{"formula": "Ca5Si2N6", "sg": "C2/m", "xc": "r²SCAN", "mean phonon frequency (Ca) [cm-1]": 214, "mean phonon frequency (Si) [cm-1]": 503, "mean phonon frequency (N) [cm-1]": 497}
{"formula": "Ba(O2)2", "sg": "#14", "xc": "r²SCAN", "mean phonon frequency (Ba) [cm-1]": 94, "mean phonon frequency (O) [cm-1]": 339}
{"formula": "ordered Sn0.5Si0.5F3", "sg": "#15", "xc": "r²SCAN", "mean phonon frequency (Sn) [cm-1]": 96, "mean phonon frequency (Si) [cm-1]": 552, "mean phonon frequency (F) [cm-1]": 340}
{"formula": "La2MgO2Se2", "sg": "#115", "xc": "r²SCAN", "mean phonon frequency (La) [cm-1]": 137, "mean phonon frequency (Mg) [cm-1]": 238, "mean phonon frequency (O) [cm-1]": 378, "mean phonon frequency (Se) [cm-1]": 120}